Cu1 In1 Mg2 Se4 (space group #8) / hybrid DFT (HSE06) / calculated maximum bandgap in the neighbourhood of the Fermi energy: 1.026 eV / calculated energy separation between the highest filled and lowest empty states: 1.026 eV
Cu1 La1 O3(110) surface (space group #57), 7.6 Å thick film / vdW-DF-C09 / electron affinity χ: 3.82 eV
BaCu2In (space group P63/mmc), (10-10) surface, 3.9 Å film / DFT (PBEsol) (remark: doubtful) / density of states N(E) averaged over approximately EF ± 0.2 eV: 0.706 states/eV per atom
As1 Ga1 Mg1 (space group #5) / DFT (PBEsol) / average volume per atom: 22.4 Å³/atom
Hf1 O1 Zr3 (space group #166) / r2SCAN+D3(BJ) / density of states N(E) averaged over approximately EF ± 0.4 eV: 0.738 states/eV per atom
Al2 Cu4 Sc1 Zn1 (space group #123), neutral Cu vacancy, pure-element reservoirs, 32-atom supercell / hybrid DFT (HSE06) (remark: doubtful: it includes the strain energy of another functional's geometry) / defect formation energy: 0.37 eV
Br6 Ge1 Pb2 (space group #162) / DFT-LDA / calculated direct gap Eg,dir: 1.974 eV
Zr2V3Pt (space group P63/mmc), neutral V-on-Zr antisite, 36-atom cell / r2SCAN+SOC / density of states N(E) averaged over approximately EF ± 0.4 eV: 0.930 states/eV per atom
Pb1 Yb1(110) surface (space group #123), 12.5 Å thick film / HISS / calculated band gap: 0.00 eV
Ca2PtPd (space group Fm-3m), (110) surface, 9.7 Å film / SevenNet-l3i5 (machine-learned potential) / specific surface energy: 0.50 J/m^2
Ga2 Mn1 O4 (space group #12) / HISS (remark: not the ground state) / calculated band gap: 3.83 eV
Ag1 Au1 Ca1 In1 (space group #216) / DFT (PBEsol) / K0: 72 GPa